{"compound": "atomic Si adsorbed on Ru/Si-terminated CsCl-type RuSi(110) precovered with 6.2 C per nm²", "system": "0.97 nm² cell", "method": "rev-vdW-DF2", "remark": "the surface itself rearranges; may include a further rebuilding of the surface", "shortest bond from adsorbate Si to surface Si [Å]": 2.30, "shortest bond from adsorbate Si to surface Ru [Å]": 2.83}
{"compound": "dissociation of adsorbed CH3CH2OH into adsorbed CH3CHOH and H on the Rh(111) surface precovered with 1.9 MeCp ligands per nm²", "system": "1.57 nm² cell", "method": "r²SCAN+rVV10//rev-vdW-DF2", "remark": "the same calculation in rev-vdW-DF2 missed its lab check on clean surfaces' barriers; the slab's lower magnetic state isn't used; it binds differently on the clean surface; the clean surface's cell may differ in width", "energy of the transition state less that on the clean surface, both relative to the gas [eV]": 0.13}
{"compound": "gaseous MgH(NH2)", "system": "name: amidohydridomagnesium", "method": "binary-encounter-Bethe (BEB) theory on G0W0 levels//ωB97X-D3(BJ)", "remark": "not checked against measurements", "total electron-impact ionization cross section at 10 eV [Å²]": 0.168, "total electron-impact ionization cross section at 12 eV [Å²]": 0.781, "total electron-impact ionization cross section at 15 eV [Å²]": 1.88, "total electron-impact ionization cross section at 20 eV [Å²]": 3.51, "total electron-impact ionization cross section at 30 eV [Å²]": 5.34, "total electron-impact ionization cross section at 50 eV [Å²]": 6.48}
{"compound": "gas-phase reaction Hf(CH3O)(MeCp)2(CH3) + cyclo[OSiH2OSiH2OSiH2] → Hf(OSiH2OSiH2OSiH2CH3)(CH3O)(MeCp)2", "system": "second reactant: a molecular model of a siloxane ring of three Si; surface modeled: silica", "method": "ωB97M-V//ωB97X-D3(BJ)", "remark": "not checked against measurements", "reaction enthalpy at 298 K [kJ/mol]": -106.3, "Gibbs energy of reaction at 100 °C and 1 bar [kJ/mol]": -42.2, "Gibbs energy of reaction at 200 °C and 1 bar [kJ/mol]": -23.8, "Gibbs energy of reaction at 300 °C and 1 bar [kJ/mol]": -5.5, "Gibbs energy of reaction at 400 °C and 1 bar [kJ/mol]": 12.8}
{"compound": "pristine W(110) after an uptake of 7.1 Cl atoms nm⁻²", "system": "recoil ejection of WCl2 from the surface, kick along the outward normal to the group WCl2 as a whole with ligands that it shared with its neighbours, which has 10 W-W and 4 Cl-W bonds to the surface and whose W lies 1.93 Å below the highest atom, 0.85 nm² cell at 0 K, one trajectory after a recoil of 11.87 eV", "method": "r²SCAN molecular dynamics", "gain in potential energy (at 207.97 fs) [eV]": 9.89, "gain in potential energy (at 283.88 fs) [eV]": 10.17}
{"compound": "amorphous-state HfOF2", "system": "reaction Hf(HCOO)* + F* + HCOOH(g) → Hf(HCOO)2* + HF(g) at a top Hf atom (originally bonded to 6 F), 1.39 nm² cell", "method": "rev-vdW-DF2//r²SCAN+rVV10", "remark": "not checked against measurements; a state may be metastable; one site of one small amorphous model", "reaction energy of the ligand's uptake [eV]": -0.31}
{"compound": "wurtzite gallium nitride", "system": "complex of a B substitutional on Ga and a missing Ga atom, charge -1, C1 symmetry, local vibrational mode: the 3rd highest of 6 found about its light atoms, in a phonon gap", "method": "HSE06 at r²SCAN's lattice", "remark": "its lab check passed, but had no case like this", "harmonic wavenumber [cm-1]": 480}
{"compound": "layered hexagonal AlN co-doped with 8.33 cat% Ca and 8.33 cat% Zr, held flat", "system": "clamped to the wurtzite phase's (0001) plane at 0% biaxial strain, one quasi-random Al40Ca4Zr4N48 cell", "method": "DFT (PBEsol)", "remark": "not checked against measurements", "lattice constant a [Å]": 3.213, "lattice constant c [Å]": 4.539}
{"compound": "tantalum nitride", "space_group": "P-62m, No. 189", "system": "Cr dissolved, rich limits set by the pure elements or spontaneous vacancies, ignoring other compounds", "method": "optB86b-vdW on r²SCAN geometries", "remark": "not checked against measurements; may not be converged with the cell's size; this route is in doubt", "equilibrium activation energy of diffusion as an interstitial, from its most stable site (Ta-rich) [eV]": 6.75, "equilibrium activation energy of diffusion as an interstitial, from its most stable site (N-rich) [eV]": 9.44}
{"compound": "MgAl2O4 with an amorphous structure", "system": "one triplet O2 molecule, at one cell's bottleneck, in a ring of 5 Al and 5 O atoms, centred 1.21 Å from the nearest atom of the undisturbed glass, closest contact O to Al 2.15 Å", "method": "r²SCAN on r²SCAN+rVV10 geometries", "remark": "not checked against measurements; a learned potential made the glass; bonds of the glass change; the search can miss sites where the gas takes an electron or reacts; for the intact gas, which may also react with the glass; the gas is partly an ion, which semilocal DFT favours; a lower path may be missing", "barrier to permeation (highest point of the easiest path through the glass, relative to the free gas) [eV]": 3.32, "barrier to diffusion (highest point of the easiest path through the glass, relative to the lowest site) [eV]": 2.73}
{"compound": "scandium trialuminide", "space_group": "Pm-3m, No. 221", "system": "L12 structure, under a constant hydrostatic tension of 2 GPa", "measured": "Al3Sc (L12, Pm-3m) at ambient pressure: a = 4.106 Å", "method": "RPBE", "lattice constant a [Å]": 4.171}
{"compound": "monoclinic gallium oxide", "system": "complex of a Ca substitutional on Ga and a Cl substitutional on O, charge 0, on the Ga site with 6 O at 1.94 to 2.07 Å and the O site with 3 Ga at 1.84 to 1.94 Å", "method": "r2SCAN meta-GGA", "remark": "such values missed their lab check, which had only other elements", "initial-state Ga 2p binding-energy shift from the perfect crystal (one atom 2.6 Å from the defect's centre) [eV]": 0.41, "initial-state Ga 2p binding-energy shift from the perfect crystal (one atom 2.9 Å from the defect's centre) [eV]": 0.85, "initial-state Ga 2p binding-energy shift from the perfect crystal (one atom 3.7 Å from the defect's centre) [eV]": 0.05}
{"compound": "alpha-alumina", "space_group": "R-3c, No. 167", "system": "Tc substitutional on Al, net spin 2 μB at charge +2 and 3 μB at charge +1", "method": "HSE06 hybrid DFT", "mass-weighted displacement ΔQ between the charge states (+2/+1) [amu^½ Å]": 1.07, "largest displacement of an atom between the charge states (+2/+1) [Å]": 0.12}
{"compound": "HfN", "space_group": "Fm-3m", "system": "P trapped at a vacancy of N, P next to 6 Hf", "method": "r²SCAN+rVV10 on rescaled r²SCAN geometries", "remark": "not checked against measurements; the small cell strains the interstitial, raising its energy", "binding energy of interstitial P to the vacancy (positive if they attract, without zero-point energy) [eV]": 5.93, "binding energy of interstitial P to the vacancy (positive if they attract, with zero-point energy from r2SCAN) [eV]": 5.93}
{"compound": "reaction Ni(iPr-dad)2* → Ni(iPr-dad)* + iPr-dad* on Ni/Si-terminated NiSi(111) precovered with 3.9 I per nm²", "system": "1.54 nm² cell, iPr-dad: 1,4-diisopropyl-1,4-diazabutadiene", "method": "rev-vdW-DF2", "remark": "a lower path may have been missed", "Ni-N distance in the transition state (breaking bond) [Å]": 3.43, "magnitude of the transition state's imaginary frequency (rigid slab) [cm-1]": 104, "net Bader charge on the adsorbate in the transition state [e]": -0.81, "zero-point correction to the forward barrier [eV]": -0.10}
{"compound": "amorphous oxide of In and Ga in the atomic ratio 1:5", "system": "O atom (bonded to 1 In and 2 Ga; 2.31 Å from the defect) at interstitial H (charge -1; as a hydroxyl; nearest metals Ga at 2.5 Å, In at 2.7 Å, Ga at 2.7 Å, Ga at 2.9 Å and Ga at 2.9 Å)", "method": "HSE06 on r²SCAN geometries", "remark": "such values missed their lab check; a learned potential made the glass; metals trap two of the electrons, and in HSE06 such forms are almost never as stable as charge +1", "quadrupole coupling C_Q of ¹⁷O [MHz]": 5.50}
{"compound": "amorphous Ga-Zn oxide (Ga:Zn = 1:2)", "system": "O atom (neighbours Ga at 1.87 Å (which has 4 O), Ga at 1.91 Å (4 O), Ga at 2.01 Å (5 O), Zn at 2.37 Å (4 O); 2.94 Å from the defect) at an O vacancy (charge 0; the missing O was bonded to 1 Ga and 2 Zn; nearest metals Ga at 1.5 Å, Zn at 1.5 Å, Zn at 1.9 Å, Ga at 3.0 Å and Zn at 3.3 Å), 1 eV broadening, energy scale calibrated to ZnO's measured peak", "method": "r²SCAN with half a core hole", "remark": "such values missed their lab check; a learned potential made the glass", "onset of the O K-edge absorption (where the cross-section reaches 0.25 Mb) [eV]": 532.77, "centroid of the O K-edge absorption (over 528 to 548 eV) [eV]": 539.24, "peak energy of the O K-edge absorption (1st of 3 peaks) [eV]": 535.4, "peak energy of the O K-edge absorption (2nd of 3 peaks) [eV]": 538.0, "peak energy of the O K-edge absorption (3rd of 3 peaks) [eV]": 543.0}
{"compound": "low-density amorphous structure of InGaZnO4 at 4.75 grams per cubic centimetre", "system": "nearest metal to an H on metal at an O vacancy holding one H (charge +1)", "method": "LAK ΔSCF on r²SCAN geometries", "remark": "not checked against measurements; a learned potential made the glass; some sites include a lasting rearrangement of the glass", "scatter (1σ) of the core-level Ga 2p binding-energy shift (over 13 sites where that is Ga) [eV]": 0.30}
{"compound": "titanium aluminide", "space_group": "P4/mmm, No. 123", "system": "unsupported nanowire of diameter 1.27 nm with its axis along [001], made, indices of the four-atom cell, 32 atoms per repeat, as Al16Ti16", "method": "PBEsol on rescaled r²SCAN geometries", "largest atomic magnetic moment [μB]": 0.96, "lowest atomic magnetic moment (negative if opposed to the largest) [μB]": -0.16, "net sum of the atomic magnetic moments (per 32-atom cell) [μB]": 5.34}
{"compound": "decomposition of SiCl4* to SiCl3* + Cl* over silicon-terminated NbSi2(10-12) with preadsorbed fluorine (16.3 atoms/nm²)", "system": "1.53 nm² cell", "method": "r²SCAN+rVV10//rev-vdW-DF2", "remark": "the same calculation in rev-vdW-DF2 missed its lab check on clean surfaces' barriers; the layer has a lower arrangement that the search missed; the barrier may be too high, as the path starts above the reactants' lowest state; the surface itself rearranges; counts from the reactant's rearranged layer; the top may be too high, as its layer is in a higher form than the reactant's; may include a further rebuilding of the surface", "energy of the transition state relative to the gas-phase reactant [eV]": 3.17, "energy of the transition state less that on the clean surface, both relative to the gas [eV]": 3.05}
{"compound": "amorphous In-Ga-Zn oxide (In:Ga:Zn = 3:2:1)", "system": "O atom (neighbours Ga at 1.85 Å (which has 4 O), Ga at 1.97 Å (5 O), In at 2.25 Å (6 O), In at 2.63 Å (6 O)), defect-free, quenched sample 3, 1 eV broadening, energy scale calibrated to ZnO's measured peak", "method": "r²SCAN with a full core hole", "remark": "not checked against measurements; a learned potential made the glass", "peak cross-section of the O K-edge absorption (the only peak) [Mb]": 1.35}
{"compound": "wurtzite AlN with Zn on 8.33% of the cation sites and Hf on 8.33% of the cation sites", "system": "(0001) film at -2% biaxial strain, one quasi-random Al40Zn4Hf4N48 cell, uniform polarization reversal through the layered hexagonal structure", "method": "r²SCAN+rVV10", "mean travel of the anions relative to the cations [Å]": 1.231, "effective charge of an anion over its travel [e]": -2.92}
{"compound": "reaction SiH3CH3* → CH3* + SiH3* on Si-terminated IrSi(011) (axes b < a < c) precovered with 5.1 F per nm²", "system": "1.57 nm² cell", "method": "harmonic transition-state theory on optB88-vdW//rev-vdW-DF2", "remark": "the same calculation in rev-vdW-DF2 missed its lab check on clean surfaces' barriers; it may split as it lands; the barrier may be too high, as the path starts above the reactants' lowest state; the surface itself rearranges; the layer rearranges into a higher form than its reference, and a lower one may exist", "log10 of the forward rate constant in s⁻¹ (200 °C)": -19.2, "log10 of the forward rate constant in s⁻¹ (300 °C)": -13.7, "log10 of the forward rate constant in s⁻¹ (400 °C)": -9.8}
{"compound": "Si/Mg(0001) (single adatom)", "method": "DFT (PBEsol)", "remark": "not checked against measurements", "adsorption energy from the free atom (negative if bound) [eV]": -3.606}
{"compound": "beta-silicon nitride", "system": "complex of an Al substitutional on Si and an O substitutional on N, on the N site with 3 Si neighbours at a mean 1.73 Å, net spin 1 μB at charge -1 and 0 μB at charge -2", "method": "r2SCAN meta-GGA", "remark": "one charge is never the lowest (negative U); the pair isn't bound at some charges; this method missed its lab check", "transition level above valence band (-1/-2) [eV]": 3.60, "transition level below conduction band (-1/-2) [eV]": 1.39}
{"compound": "amorphous-state ZrF4", "system": "reaction Zr* + 4 F* + SiI4(g) → Zr vacancy + ZrF3I(g) + SiFI3(g) at a top Zr atom (originally bonded to 6 F), 1.39 nm² cell", "method": "ωB97M-V//r²SCAN+rVV10", "remark": "r2SCAN+rVV10 missed its lab check on which materials etch; one site of one small amorphous model", "overall reaction energy per atom removed [eV]": 2.75}
{"compound": "i-C3H7⁺ formation by electron-impact dissociative ionization of gas-phase Nb(i-C3H7)F4, e⁻ + Nb(i-C3H7)F4 → i-C3H7⁺ + NbF4 + 2 e⁻", "method": "ωB97M-V//ωB97X-D3(BJ)", "remark": "not checked against measurements", "thermochemical threshold energy at 0 K [eV]": 9.30}
{"compound": "a shorted capacitor of wurtzite Al0.67Sc0.33N (0001) between Ti-ended TiN(111) electrodes", "system": "8 cation planes thick, ordered alloy with zigzag chains of the rarer cation, rock-salt TiN strained to fit the film, abrupt single-domain model, with Al in place of all the outermost cations at its top interface, polarized toward the top interface", "method": "RPBE on r²SCAN+rVV10 geometries", "remark": "not checked against measurements; the electrode is strained by up to 5.6%", "out-of-plane electric field in the film (negative if it opposes the polarization) [MV/cm]": 5.8}
{"compound": "bixbyite indium oxide", "space_group": "Ia-3, No. 206", "system": "P substitutional on O, charge +3, P relaxed off the site, like an interstitial beside a vacancy", "method": "DFT (PBEsol)", "distance from P to O (the 2 nearest O among the neighbors of P and of its starting site) [Å]": 1.64, "stretching force constant between P and O (the 2 nearest O among the neighbors of P and of its starting site) [eV/Å²]": 19.5, "distance from P to In (the nearest In among the neighbors of P and of its starting site) [Å]": 2.46, "stretching force constant between P and In (the nearest In among the neighbors of P and of its starting site) [eV/Å²]": 8.8, "distance from P to In (the 2nd nearest In among the neighbors of P and of its starting site) [Å]": 2.75, "stretching force constant between P and In (the 2nd nearest In among the neighbors of P and of its starting site) [eV/Å²]": 3.6}
{"compound": "gallium antimonide", "space_group": "F-43m, No. 216", "system": "Ga recoil, bonded to 4 Sb, 144-atom cell at 0 K, kicked along [0.34 0.92 -1], 49° from pointing at a bonded neighbour, on a line that passes 1.1 Å from the Ga atom 4.2 Å ahead", "method": "r²SCAN molecular dynamics", "greatest kinetic energy of any other atom (after a recoil of 5.76 eV) [eV]": 1.3, "greatest kinetic energy of any other atom (after a recoil of 6.31 eV) [eV]": 1.1, "greatest kinetic energy of any other atom (after a recoil of 6.91 eV) [eV]": 0.6}
{"compound": "(10-10) LaCl3", "system": "reaction La* + 3 Cl* + CH3OH(g) → La vacancy + LaCl2(OCH3)(g) + HCl(g) at a top La atom (originally bonded to 8 Cl), 1.96 nm² cell", "method": "HSE06-D3(BJ)//r²SCAN+rVV10", "remark": "r2SCAN+rVV10 missed its lab check on which materials etch", "overall reaction energy per atom removed [eV]": 5.56}
{"compound": "Ti-on-W substitution at the tetragonal-WSi2(110)/3C-SiC(111) coincidence interface, Si-terminated on the SiC side", "system": "substituting on the most open W site, one solute atom per 0.71 nm², matched at 4:9 surface cells, rotated by 0.2°, SiC strained by -1.7% and -2.5%", "method": "r2SCAN meta-GGA", "remark": "not checked against measurements; an idealized interface, with no sites tried inside the SiC", "segregation energy from a substitutional site in bulk WSi2 (negative if bound) [eV]": -0.38}